formula, method, remark, "log10(k∞,max/s⁻¹) at 200 °C", "log10(k∞,max/s⁻¹) at 300 °C", "log10(k∞,max/s⁻¹) at 400 °C"
gas-phase reaction Si(CH2Ph)(NMe2)3 → Si(NMe2)3 + CH2Ph, a collision-limit estimate on r²SCAN-D4//PBE0-D3(BJ), not checked against measurements, -11.8, -6.1, -2.1